{"formula": "NiV2Se4", "sg": "C2/m, #12", "case": "(0 1 0) surface, 8.3 Å film", "xc": "DFT-r2SCAN", "workfunction [eV]": 5.01}
{"formula": "lithium", "case": "film, in (0001) orientation,, about 15 Å thick, with Ag for the outermost Li", "xc": "DFT (LDA)", "workfunction [eV]": 4.37}
{"formula": "Ta5Rh", "sg": "P4/mmm", "case": "(110) surface, 4.6 Å film", "xc": "r2SCAN+D3(BJ)-ATM", "surface formation energy [J m-2]": 2.88}
{"formula": "Na4AgCl5", "sg": "R-3m, #166", "case": "(11-20) surface, 4.0 Å film", "xc": "DFT-PBEsol", "computed VBM–CBM gap [eV]": 3.03}
{"formula": "RuIr4Co3", "sg": "P4/mmm", "case": "(110) surface, 7.5 Å film", "xc": "DFT-r2SCAN", "remark": "doubtful", "N(E) within ~0.2 eV of EF [states/eV per atom]": 0.985, "electron spin polarization in an energy window around EF [%]": -37.60, "maximum spin magnetic moment on a single atom [Bohr magnetons]": 2.192}
{"formula": "Fe2Ir5Ni2", "sg": "C2/m", "xc": "PBEsol+DMFT", "remark": "not the ground state", "largest paramagnetic-state d-shell local moment at long times [Bohr magnetons]": 1.931, "maximum equal-time d-shell moment [Bohr magnetons]": 2.463, "quasiparticle mass enhancement 1/Z": 2.698}
{"formula": "HfNi7As2", "sg": "I4/mmm", "case": "(100) surface, 3.7 Å film", "xc": "DFT-r2SCAN", "surface formation energy [J m-2]": 1.78}
{"formula": "Y3NiGa3Si2", "sg": "P-62m, #189", "case": "(10-10) surface, 17.6 Å film", "xc": "HSEsol", "workfunction [eV]": 3.07}
{"formula": "ordered HfTa0.5Nb0.5C2", "sg": "R-3m, #166", "case": "v_Hf^0, 32-atom cell", "xc": "optB88-vdW", "N(E) within ~0.4 eV of EF [states/eV per atom]": 0.239}
{"formula": "Rb2CdNiF6", "sg": "Fm-3m, #225", "case": "In_Ni, 1 in 4", "xc": "DFT-PBEsol", "remark": "not the ground state", "computed widest band gap in the vicinity of the Fermi level [eV]": 0.741, "computed energy gap between occupied and unoccupied states [eV]": 0.000}
{"formula": "Au6Ag5Cu", "sg": "Immm, #71", "case": "(0 0 1) surface, 12.1 Å film", "xc": "DFT (LDA)", "workfunction [eV]": 4.88}
{"formula": "ordered W0.75Mo0.25", "sg": "I4/mmm, #139", "xc": "DFT-r2SCAN", "unit-cell parameter a [Å]": 4.474, "c lattice constant [Å]": 12.67}